| formula | symmetry | case | expt. | functional | result |
|---|---|---|---|---|---|
| In₂O₃ | P6₃/mmc, no. 194 | under an applied pressure of 6 GPa | - | PBEsol | softest optical mode frequency at q = 0 (negative if unstable) 67.05 cm⁻¹ |
| Sr2Au2ZnSi5 | Amm2 | - | - | mBEEF | volume per atom 19.5 Å³ per atom |
| Ti₂Nb₅ | R-3m, no. 166 | - | - | HSE06 | calculated energy band gap 0.00 eV |
| Y₂HfP₃ | P-3m1, no. 164 | - | - | HSE06 | elastic stiffness c33 191.6 GPa; elastic stiffness c44 96.12 GPa; Hill-averaged Poisson ratio 0.215; speed of sound (longitudinal, polycrystalline) 5.964 km/s; shear sound speed (polycrystalline) 3.595 km/s; Θ_D (elastic) 430.6 K |
| CaSiO₃ | Cmcm, no. 63 | - | CaSiO3 (wollastonite, P-1): thermal conductivity 4.03 W/(m K) (polycrystal, 298 K) | PET-MAD-S 1.6 (machine-learned potential) | average lattice thermal conductivity at 300 K 24.33 W m-1 K-1; mean κ_lat of the monoisotopic crystal at T = 300 K 24.77 W m-1 K-1 |
| Zr₂SeS | Imma, no. 74 | - | - | HSE06 | volume per atom 19.1 Å³ per atom |
| Hg₄Se₃Te | R3m, no. 160 | +1.2% (11-20) biaxial strain | - | PET-MAD-S 1.6 (machine-learned potential) | ΔE vs. the undeformed cell 1.932 meV per atom; average in-plane stress (tensile positive) 0.797 GPa |
| NbPd | Pmma, no. 51 | - | - | PBEsol | DOS within ~0.2 eV of E_F 0.932 states/eV per atom; mean Fermi speed 3.778 10⁵ m/s; arithmetic mean of the Voigt and Reuss shear moduli 69.39 GPa; polycrystalline Young's modulus (Hill) 187.8 GPa; Hill-averaged Poisson ratio 0.353; speed of sound (longitudinal, polycrystalline) 5.399 km/s |